Calculations on In2Al2PSbAs2 (space group Cmm2) with GW (G0W0@r²SCAN) yield a computed energy gap of 1.16 eV.
Calculations on triclinic SnAu₂SrSe₃S (space group P1) with r²SCANh yield a computed energy gap of 1.44 eV.